Simulation summary

[PBEsol] Sr₂SF₂ (I4/mmm, tetragonal): ε∞ (isotropic average) = 3.745, polarization-averaged long-wavelength refractive index = 1.935, signed birefringence (nε − nω) = -0.138